DFT results

sodium zinc phosphide (NaZnP) [P4/nmm] by DFT-PBE -> formation energy -0.43 eV per atom
TiSCl [I-4m2] by DFT (r2SCAN) -> largest atomic moment 0.72 μB, magnetisation 0.00 T, lead of parallel spins over the best other order -8.7 meV per magnetic atom
Ni-Zn compound Ni7Zn [Fm-3m] by DFT (r2SCAN) -> largest atomic moment 0.81 μB, magnetisation 0.58 T, size of the spin polarisation at Fermi level 65 %, lead of parallel spins over the best other order 46 meV per magnetic atom
rubidium nickel carbide (Rb2NiC2) [P-3m1] by r2SCAN+rVV10 -> density 3.48 g/cm³, energy above competing phases 124 meV/atom, cohesive energy 4.30 eV/atom
Ti3Nb6Se [Cmcm] by r2SCAN+rVV10 -> magnetic moment 0.00 μB per atom
LiRhO2 [Fd-3m] by r2SCAN+rVV10 -> volume 9.4 Å³ per atom
Ce-Fe-Rh compound CeFe3Rh12 [R-3m] by DFT (r2SCAN) -> magnetic moment 0.00 μB per atom
cobalt fluoride (Co2F7) [P1] by DFT (r2SCAN) -> volume 12.2 Å³ per atom